DFT results

Calculations on In6Al4P7NAs2 (space group Pm) with r²SCAN (remark: doubtful: the cell and its end members may not have kept one structure) yield an enthalpy of mixing ΔH_mix from the R3m end members In3Al2N4As and In3Al2P4As of 70.95 meV atom⁻¹.